* Ta((CH3)3CN)(NH)(ad) → Ta(NH)(ad) + (CH3)3CN(ad) (ε-TaN(10-11) slab, N termination): RPBE//rev-vdW-DF2 (remark: this method puts whole depositions too far uphill) reaction energy relative to isolated adsorbed species, without coadsorbate interactions 0.21 eV
* clean copper (111) surface, reaction [C6H5N]H* + SiH3(NiPr2) → [C6H5N]SiH3* + HNiPr2 (SiH3(NiPr2) = (diisopropylamino)silane) at a full inhibitor layer of aniline (bound by aniline → C6H6N* + ½ H2; 5.4 per nm²), less one molecule per cell,, simulation cell cross-section 1.48 nm²: rev-vdW-DF2//r2SCAN+rVV10 (remark: not checked against measurements; other bonds change too) reaction energy before product desorption, relative to the separated reactants 1.00 eV, overall reaction energy, separated reactants to separated products 1.40 eV
* reaction WH(Cp)* → WH* + (Cp)* on W(110): RPBE//rev-vdW-DF2 (remark: this method puts whole depositions too far uphill) reaction energy relative to isolated adsorbed species, without coadsorbate interactions 0.90 eV
* Si0.5Ge0.5(100)-(2×1) with one H per dimer atom, etch step H(g) → H (on the site's own Si), with the surface's Ge-Si (the named bond) parted (the first reaction of H• near the Si-Ge back bond of (*Ge)2SiH2; once the site has reacted with 1 H2), four-coordinate silicon site, initial bond distances 1.49 and 1.49 Å to hydrogen, 2.38 and 2.38 Å to germanium, 1.22 nm² cell: HSE06-D3(BJ)//r2SCAN+rVV10 with a CCSD(T) cluster correction (remark: not checked against measurements; one random arrangement of the alloy) ΔE_rxn (separated reactants → product) -1.18 eV
* clean ruthenium (0001) surface, reaction RuO4 → RuO3* + O* at a full inhibitor layer of bis(dimethylamino)dimethylsilane (bound by SiMe2(NMe2)2 → SiC6H17N2* + ½ H2; 1.9 per nm²), less one molecule per cell,, simulation cell cross-section 1.57 nm²: r2SCAN+rVV10 (remark: not checked against measurements) reaction energy before product desorption, relative to the separated reactants -5.88 eV
* AlH3F* dissociation to AlH3* + F* on the RhAl(110) surface exposing both Al and Rh: r2SCAN+rVV10//rev-vdW-DF2 (remark: this method puts whole depositions too far uphill) reaction energy relative to isolated adsorbed species, without coadsorbate interactions 1.06 eV
* Cl-passivated Si(110), reaction BH3(g) + Cl* → BH2* + HCl(g) (exchange with a surface group; the two bonds swap partners) at a surface Si atom, periodic surface cell, 1.25 nm²: RPBE//r2SCAN+rVV10 (remark: not checked against measurements; includes the strain of a crowded layer) reaction energy ΔE, separated reactants → separated products 0.19 eV
* the reaction AlH3Br* → AlH3* + Br* on Al-terminated Al3Ti(110): RPBE//rev-vdW-DF2 (remark: this method puts whole depositions too far uphill) reaction energy relative to isolated adsorbed species, without coadsorbate interactions 0.02 eV